First-principles data

RPA@PBEsol on r2SCAN+rVV10 geometries gives an antiparallel bilayer of WSe2 midway between AbA BaB and AbA CbC stacking (stacking order: bottom → top, anions: uppercase) (remark: not checked against measurements; sensitive to the layer spacing, which this method didn't relax) a stacking energy relative to AbA BaB of 23.93 meV per unit cell.
LDA predicts that a bilayer of WSSe (Se-W-S from the bottom) on MoSSe (S-Mo-Se from the bottom) in AbA CbC stacking (bottom-up stacking notation, uppercase anions, strained into a commensurate 1×1 cell) (remark: not checked against measurements) has a stacking energy relative to AbA BaB of 41.11 meV per unit cell, an interlayer distance between facing atomic planes of 3.311 Å, an electrostatic potential jump from the vacuum below to the vacuum above of 54.5 mV, an interlayer shear mode frequency in the rigid-layer approximation of 8.7 cm-1 and a rigid-layer LBM frequency of 24.6 cm-1.
optB86b-vdW gives a bilayer of WSSe (Se-W-S from the bottom) on WSSe (S-W-Se from the bottom) in AbA CbC stacking (stacking order: bottom → top, anions: uppercase) (remark: not checked against measurements; sensitive to the choice of valence shells) a stacking energy relative to AbA BaB of 29.08 meV per unit cell and an interlayer distance between facing atomic planes of 3.377 Å.
rev-vdW-DF2 gives a bilayer of MoSSe (S-Mo-Se from the bottom) on WSe2 in AbA AcA stacking (bottom-up stacking notation, uppercase anions, strained into a commensurate 1×1 cell) (remark: not checked against measurements; sensitive to the choice of valence shells) a stacking energy relative to AbA BaB of 74.67 meV per unit cell and an interlayer distance between facing atomic planes of 3.663 Å.
rev-vdW-DF2 in Quantum ESPRESSO on VASP's geometries gives a bilayer of H-WSTe (S-W-Te from the bottom) on WSe2 midway between AbA BaB and AbA CbC stacking (bottom-up stacking notation, uppercase anions, strained into a commensurate 1×1 cell) (remark: not checked against measurements; sensitive to the choice of valence shells) a stacking energy relative to AbA BaB of 18.92 meV per unit cell.
HSE06-D3(BJ) on r2SCAN+rVV10 geometries predicts that a bilayer of MoSSe (S-Mo-Se from the bottom) in AbA CbC stacking (sites lettered from the bottom, anions in capitals) (remark: not checked against measurements; sensitive to the layer spacing, which this method didn't relax) has a stacking energy relative to AbA BaB of 23.01 meV per unit cell.